* low-density amorphous InGaZnO4 (4.75 g/cm³), O atom (bonded to 1 In and 2 Zn; 2.84 Å from the defect) at interstitial H (charge -1; as H on metal; nearest metals Zn at 1.7 Å, In at 1.9 Å, In at 3.4 Å, Zn at 3.5 Å and Ga at 3.5 Å): r2SCAN meta-GGA (remark: not checked against measurements; a learned potential made the glass; usually not the lowest form at this charge; includes a lasting rearrangement of the glass; without the cell's charged background, about 0.2 eV higher per unit of positive charge; with the core hole its sign may differ) O 1s BE shift (initial state only) vs. mean O BE of the defect-free film -0.70 eV, O 1s binding energy shift without final-state effects, relative to the same atom in the absence of the defect -0.08 eV